Calculated properties

HSE06 with spin–orbit coupling predicts that In0.125Al0.875P/GaP, coherently strained to (001)-oriented GaAs0.3125P0.6875 has a conduction band offset of GaP with respect to In0.125Al0.875P of 0.347 eV, a valence band offset of In0.125Al0.875P with respect to GaP of -0.521 eV, a calculated energy gap of In0.125Al0.875P of 2.208 eV and a calculated energy gap of GaP of 2.034 eV.
r2SCAN gives substitutional Ni on the Co site at the CoSi2(001)/Si(001) interface (7-fold model) (2D concentration of 1.69×10¹⁴ atoms per cm²) (remark: an idealized interface; this method failed its lab check) a Schottky barrier height for electrons, φBn of 0.46 eV and a Schottky barrier height to p-type material, φBp of 0.31 eV.
r²SCAN with HSE06 band edges gives the interface between Ti5Si3 and Si (001), with N segregated at the interface (remark: this method failed its lab check) a ΦBn of 0.29 eV and a ΦBp of 0.83 eV.
r²SCAN+rVV10 gives a BaAg5 (11-21) [P6/mmm]/La2Hf2O7 (110) [Fd-3m] junction (remark: this method failed a lab check: work of separation) a work of separation W_sep of 0.70 J/m².